* shorted parallel-plate capacitor made of (0001)-oriented WZ Al0.67Sc0.33N and (111)-oriented, titanium-terminated TiN electrodes, 8 cation planes thick, ordered alloy with zigzag chains of the rarer cation, rock-salt TiN strained to fit the film, abrupt single-domain model, polarized from bottom to top, with one N vacancy in the layer of cation plane 6 from the bottom, one per 55 Å², neutral cell, planes counted from the interface that the polarization points away from: r2SCAN+rVV10 (remark: not checked against measurements; the electrode is strained by up to 5.6%) average atoms-in-molecules (AIM) charge per cation in cation layer 1 2.14 e, average atoms-in-molecules (AIM) charge per cation in cation layer 2 2.23 e, average atoms-in-molecules (AIM) charge per cation in cation layer 3 2.23 e, average atoms-in-molecules (AIM) charge per cation in cation layer 4 2.23 e, average atoms-in-molecules (AIM) charge per cation in cation layer 5 2.10 e, average atoms-in-molecules (AIM) charge per cation in cation layer 6 2.08 e
* In-Ga-Zn oxide (amorphous, 10:1:1 metal atomic ratio), O atom (bonded to 3 In; 3.49 Å from the defect) at an O vacancy (charge +2; the missing O was bonded to 4 In; nearest metals In at 2.2 Å, In at 2.4 Å, In at 2.7 Å, In at 2.8 Å and In at 3.5 Å): r2SCAN meta-GGA (remark: such values missed their lab check; a learned potential made the glass) oxygen-17 quadrupolar coupling C_Q 5.40 MHz, EFG asymmetry parameter η 0.05
* clean rutile SnO2(110) slab, ordered monolayer of the carboxylic acid C7HF5O2 (R-COOH → RCOO* + H*, R = pentafluorophenyl, H* on a surface anion), Γ = 3.11 molecules nm⁻², 2/cell: rev-vdW-DF2 (remark: this kind of calculation missed its lab check; sensitive to the slab's thickness) monolayer thickness (top atom of the uncoated surface to top atom of the molecules, excluding H) 6.7 Å
* Ru(0001) covered by a quarter monolayer of hcp-hollow O in a (2×2) structure, band of the rock of CH3 bonded to N (mixed with the antisymmetric N-C stretch of CH3 bonded to N; the 2nd highest in wavenumber of 3 such; 12 modes per cell) at the reacting site after the step Hf(NMe2)4 → Hf(NMe2)3* + NMe2*, 1.0 nm² supercell: r2SCAN+rVV10 (remark: not checked against measurements; the product may have lower forms) IR intensity per cell with the field normal to the surface 5.9 km/mol
* Ti diffusion along the Σ3(111)[1-10] symmetric tilt GB in fcc Al: RPBE (remark: the same calculation in r2SCAN missed its lab check) energy of the segregated solute minus that at its most stable site in bulk Al -0.02 eV
* ordered Mg0.125Zn0.875Se [F-43m], Hf replacing Zn, chemically ordered alloy, 4b site, 4 Se neighbors, mean bond length 2.47 Å: r2SCAN with HSE06 band edges + a polaron self-interaction correction (remark: a lower state may be missing; spin-orbit coupling matters here, and is left out; less sure for a partly filled d or f shell; the host's gap may be too narrow) (+/2+) charge transition level above the VBM 1.69 eV, (+/2+) charge transition level below the CBM 0.80 eV
* ZrSi2 [Cmcm], Mo diffusing interstitially, with b the longest axis and c the shortest: r2SCAN meta-GGA (remark: not checked against measurements) in-plane migration barrier, (010) plane 3.24 eV, upper bound on the 3D migration barrier 5.68 eV, formation energy of the highest transition state for Mo migration, referenced to bulk Mo 4.54 eV
* SiH2I adsorbed on the silicon-terminated (112) face of tetragonal WSi2 already covered with 14.5 fluorine atoms per square nanometer, 1.24 nm² surface supercell: RPBE//rev-vdW-DF2 (remark: the same calculation in rev-vdW-DF2 missed its lab check on clean surfaces; the surface itself rearranges; the layer rearranges into a lower form than its reference; an adsorbed state may be short-lived; the layer has a lower arrangement that the search missed; may include a further rebuilding of the surface) change in adsorption energy relative to the clean surface (positive = weaker binding) 1.68 eV